Simulation summary

NiSi2 (space group Fm-3m), N migration by the interstitial mechanism, fluorite-type
functional: DFT-r2SCAN
remark: The final single points moved r2SCAN's barrier by +0.14 eV, so it depends on the k-points, or on which electronic state a run finds
migration barrier (in all three dimensions): 0.43 eV